Simulation summary

Task: estimate the PET-OMAD-S (machine-learned potential) result for Hf2NbC2 (R-3m).
Answer: elastic constant C44 114.6 GPa, Poisson's ratio (Hill average) 0.232, longitudinal speed of sound in a polycrystal 5.483 km/s, transverse speed of sound in a polycrystal 3.239 km/s and elastic Debye temperature 443.7 K

Q: What does PET-OMAD-S (machine-learned potential) give for CdHg2S2Se (R3m)?
A: The elastic constant C44 is 11.41 GPa, the Poisson's ratio (Hill average) is 0.386, the longitudinal speed of sound in a polycrystal is 3.255 km/s, the transverse speed of sound in a polycrystal is 1.403 km/s and the elastic Debye temperature is 158.9 K.

Task: estimate the MACE-MPA-0 (machine-learned potential) result for LaAgSi (I-4m2).
Answer: elastic constant C44 27.13 GPa, Poisson's ratio (Hill average) 0.323, longitudinal speed of sound in a polycrystal 4.211 km/s, transverse speed of sound in a polycrystal 2.154 km/s and elastic Debye temperature 249.3 K

Task: estimate the GAM result for Pb2AlTaO6 (Fm-3m).
Answer: elastic constant C44 108.9 GPa, Poisson's ratio (Hill average) 0.291, longitudinal speed of sound in a polycrystal 5.303 km/s, transverse speed of sound in a polycrystal 2.881 km/s and elastic Debye temperature 411.4 K